compound & space group & system & functional & remark & result & measured \\
\hline
thiospinel CuTi2S4 & Fd-3m & (111) surface, ending in half a plane of Ti over Cu & DFT (r2SCAN) & - & outer atoms move out from slab middle (Ti) -0.51 Å & - \\
Pd4Si & Cmmm & neutral Si vacancy, Si-rich & DFT (r2SCAN) & - & formation energy 3.52 eV & - \\
BaZnPF(100) & P4/nmm, no. 129 & outermost layer BaZnPF, subsurface BaZnPF, from the bulk band edges & hybrid DFT (HSE06) & - & electron affinity 2.60 eV & - \\
HfSe & P-6m2 & (10-10) surface, ending in Hf over Se and, on the other side, ending in Se over Hf & DFT (r2SCAN) & - & mean surface energy 1.57 J/m²; mean tensile surface stress averaged over directions 2.2 N/m & - \\
beta-silver mercuric iodide(001) & - & outermost layer a half-occupied layer of Ag, subsurface 2 I, from the bulk band edges & hybrid DFT (HSE06) & - & electron affinity 4.41 eV & - \\
VPt1.5Al1.5 & I4/mmm, no. 139 & random solid solution & DFT (r2SCAN) & - & mixing energy -178.9 meV/atom; interaction parameter -0.954 eV per shared site; density 10.8 g/cm³; volume above Vegard's law 1.2 % & - \\
Ga2GeSe & I-42d, no. 122 & antisite germanium on the selenium sublattice, defect formation energy minimized over growth conditions & r²SCAN with HSE06 band edges & further charges may be stable & formation energy with Fermi level in mid gap 0.88 eV & - \\
Pr3Tl5 & Cmcm & (001) surface, ending in half a plane of Tl over 2 Pr and, on the other side, ending in half a plane of Tl over PrTl3 & DFT (r2SCAN) & - & mean surface energy 0.96 J/m²; mean tensile surface stress averaged over directions 0.8 N/m & - \\
rhombohedral holmium oxide fluoride(10-11) & - & outermost layer F, subsurface Ho & DFT (r2SCAN) & - & surface energy 1.16 J/m² & - \\
CuCrSe2 & R3m & neutral Se vacancy, site 3a at 0 0 0.4, Se-rich & DFT (r2SCAN) & - & unrelaxed formation energy 3.37 eV; change of net moment 0.0 μB & - \\
tetragonal perovskite strontium hafnium oxide & - & chlorine atom occupying an oxygen lattice site, site at 0 0 0.25, multiplicity 4, Wyckoff letter a & r²SCAN with HSE06 band edges & The perfect crystal gains by a distortion that a defect or a carrier set off in another calculation, so it is probably unstable at 0 K, and these numbers are for the undistorted form & transition level above valence band (+1/0) 5.71 eV; transition level below conduction band (+1/0) 0.01 eV & - \\
RbCrI3 & C2/c & (100) surface, ending in I over Rb & r²SCAN+U+rVV10 & - & surface energy 0.16 J/m² & - \\
m-zirconium(IV) oxide & - & complex formed by a fluorine atom occupying an oxygen lattice site and a chlorine atom occupying an oxygen lattice site & DFT (r2SCAN) & - & binding energy (positive if they attract) (Cl_O(+1) + F_O(+1) → Cl_O–F_O(+2)) 0.04 eV; binding energy (positive if they attract) (Cl_O(0) + F_O(+1) → Cl_O–F_O(+1)) 0.18 eV & - \\
RhAsS(001) & Pca21, no. 29 & outermost layer As, subsurface Rh, from the bulk band edges & DFT (r2SCAN) & - & electron affinity 4.49 eV & - \\
cubic K2PtBr6 & Fm-3m & (331) surface, ending in 2 Br (out of KBr3) over KBr (out of KBr3) and Pt & r²SCAN+rVV10 & - & outer atoms move out from slab middle (Br) -0.06 Å & - \\
BaVSi2O7 & I4/m & (101) surface, ending in O over O and V, from the bulk band edges & hybrid DFT (HSE06) & - & electron affinity 3.47 eV & - \\
La7Pd3(0001) & P63mc, no. 186 & outermost layer 3 La, subsurface 3 La and 3 Pd & DFT (r2SCAN) & - & work function 2.48 eV & - \\
molybdenite (moly disulfide) & P63/mmc, no. 194 & complex formed by a phosphorus atom occupying a sulfur lattice site and a fluorine atom occupying a sulfur lattice site & hybrid DFT (HSE06) & - & net spin moment (charge 0) 0 μB; net spin moment (charge -1) 1 μB & - \\
LaPdAsO & P4/nmm & (102) surface, ending in PdO over As & DFT (r2SCAN) & - & work function 3.70 eV & - \\
LaY3O6 & C2 & (001) surface, ending in YO3 over 2 Y and, on the other side, ending in LaO2 over YO & DFT (r2SCAN) & - & mean surface energy 1.21 J/m²; filled surface states above valence top 0.21 eV; empty surface states below conduction bottom 0.45 eV; mean tensile surface stress averaged over directions 0.2 N/m & - \\
MgZn2-type TiZn2(10-10) & - & outermost layer a half-occupied layer of Zn, subsurface 2 Zn and Ti2Zn & DFT (r2SCAN) & - & surface energy 1.79 J/m² & - \\
CaMgGe(100) & Pnma, no. 62 & outermost layer Ca, subsurface Mg, from the bulk band edges & DFT (r2SCAN) & - & ionization potential 2.04 eV & - \\
strontium tin oxide(121) & Imma, no. 74 & outermost layer 2 O, subsurface O & DFT (r2SCAN) & - & filled surface states above valence top 0.42 eV; empty surface states below conduction bottom 0.25 eV; tensile surface stress averaged over directions 0.7 N/m & - \\
Bi2O2(SeO4) & Ccce, no. 68 & zirconium atom occupying a bismuth lattice site, host decomposition products as atomic reservoirs & r²SCAN with HSE06 band edges & - & formation energy with Fermi level at valence band top (charge +1) -0.48 eV & - \\
In3AsSe3 & Cm & Cl on Se's site, site 2a at 0.18 0 0.09, in the growth that favours it most & r²SCAN+rVV10 with HSE06 band edges & - & formation energy with Fermi level in mid gap 0.09 eV & - \\
chalcopyrite silver thioaluminate & - & native aluminum interstitial & r²SCAN with HSE06 band edges & - & transition level above valence band (0/-1) 2.55 eV; transition level below conduction band (0/-1) 0.61 eV & - \\
MnRh0.25Pt0.75 & P4/mmm, no. 123 & random solid solution & DFT (r2SCAN) & - & formation energy -0.69 eV per atom & - \\
chalcopyrite BeSnP2 & - & aluminum atom occupying a tin lattice site, defect formation energy minimized over growth conditions & r²SCAN with HSE06 band edges & - & formation energy with Fermi level at valence band top (charge 0) 0.88 eV; formation energy with Fermi level at valence band top (charge -1) 0.92 eV & - \\
Mg2Zn3SeS4 & I-4m2 & Al on Mg's site & r²SCAN with HSE06 band edges & - & transition level above valence band (+1/0) 3.48 eV; transition level below conduction band (+1/0) 0.05 eV & - \\
La2Mg4PtAg(100) & Amm2, no. 38 & outermost layer LaAg, subsurface Mg & DFT (r2SCAN) & - & work function 3.03 eV & - \\
indium(II) selenide(101) & I4/mmm, no. 139 & outermost layer Se, subsurface In & DFT (r2SCAN) & - & surface energy 0.22 J/m² & - \\
Bi2Te3 & C2/m & (001) surface, ending in 2 Te over Bi, from the bulk band edges & hybrid DFT (HSE06) & - & ionization potential 5.31 eV & Bi2Te3 (R-3m): ionisation energy 5.3 eV (photoemission threshold) \\